DFT results

Task: estimate the r²SCAN result for glauberite sodium calcium sulfate.
Answer: theoretical minimum direct band gap 6.61 eV

Task: estimate the r2SCAN shifted to the HSE06 gap result for Cs2Al2O3F2 (space group C2/m).
Answer: refractive index nb at 589 nm 1.57, refractive index at 589 nm in a direction 19° from the a axis 1.57 and n (λ = 589 nm, E at 18° to c) 1.58